Simulation summary

1. Zn2PBr (I-42d, tetragonal), neutral hydrogen interstitial defect (H_i), 32-atom cell: r2SCAN meta-GGA largest shift of a host atom 0.840 Å
2. Ca3N (P6_3/mcm, hexagonal), neutral hydrogen interstitial defect (H_i), 24-atom cell: r2SCAN meta-GGA largest shift of a host atom 0.124 Å
3. CsGdZnTe3 (Cmcm), neutral Te vacancy (6-fold site), 36-atom cell: DFT (PBEsol) largest shift of a host atom 0.656 Å
4. Sn2Ge5C (Pm, monoclinic), neutral missing tin atom (VSn) (next to 2 C), 32-atom cell: r2SCAN meta-GGA largest shift of a host atom 0.546 Å
5. UPS (P4/nmm), neutral O interstitial, 24-atom cell: DFT (PBEsol) largest shift of a host atom 0.507 Å
6. TiVInC (P6_3mc, hexagonal), neutral titanium self-interstitial (Ti_i), 32-atom cell: r2SCAN meta-GGA largest shift of a host atom 0.645 Å
7. Hf2ZrSnSe8 (P2/m, monoclinic), neutral lithium interstitial defect (Li_i), 24-atom cell: rVV10 largest shift of a host atom 0.288 Å
8. MgCu2SiS2Se2 (C2, monoclinic), neutral magnesium self-interstitial (Mg_i), 32-atom cell: HSE06 hybrid DFT largest shift of a host atom 2.163 Å
9. Mg3IrCu2 (P-3m1, trigonal), neutral missing magnesium atom (VMg) (next to 7 Cu, 1 Ir and 6 Mg), 48-atom cell: r2SCAN meta-GGA largest shift of a host atom 1.214 Å
10. La3MnGaS7 (P6_3, hexagonal), neutral oxygen interstitial defect (O_i), 24-atom cell: r2SCAN meta-GGA (remark: not the ground state) largest shift of a host atom 0.529 Å
11. GeSi13 (R3, rhombohedral), neutral copper interstitial defect (Cu_i), 28-atom cell: r2SCAN meta-GGA largest shift of a host atom 0.070 Å
12. SrPt2Zn3 (P6/mmm, hexagonal), neutral oxygen interstitial defect (O_i), 36-atom cell: r2SCAN meta-GGA largest shift of a host atom 0.135 Å